Simulation summary

GdPaRu2 (P4/mmm, #123) | r²SCAN | site-projected magnetic moment of Gd: 7.15 μ_B | site-projected magnetic moment of Pa: 0.07 μ_B | site-projected magnetic moment of Ru: -0.24 μ_B